Formula	Case	Theory	Remark	Hf 4f7/2 binding energy shift relative to the substrate peak [eV]	Initial-state component of the Hf 4f7/2 binding energy shift with respect to the substrate line [eV]	Final-state relaxation term in BE(Hf 4f7/2) − BE(substrate Hf 4f7/2) [eV]
(001) facet of monoclinic-phase HfO$_2$, fluorinated to 7.6 bridging F per nm²	surface Hf atom (bonded to 4 O, 2 F and H, and to B of the adsorbate; 1.0 Å below the adsorbate-free surface's top heavy atom) beside reacted B2H6 (rearranged), adsorbed at a surface density of 0.95 × 10¹⁴ per cm²	r²SCAN ΔSCF on r²SCAN+rVV10 geometries	its lab check passed, but had no case like this; one of several forms of this termination; the surface is metastable, as it has a lower form; other products may be lower; less sure for a transition metal in a compound	0.51	0.31	0.20